Calculated properties

Formula & Space group & Theory & Result \\
\hline
tetragonal Co2Ti2Y & I4/mmm & PBEsol+DMFT & maximum long-time d-shell magnetic moment in the paramagnetic phase 0.103 Bohr magnetons; largest instantaneous d-shell magnetic moment 1.641 Bohr magnetons; m*/m_band 1.163 \\
trigonal Bi2LaLi2K & P-3m1 & PET-OMAD-S (machine-learned potential) & lowest q = 0 optical phonon frequency ν_opt (minus sign if imaginary) 64.73 cm-1 \\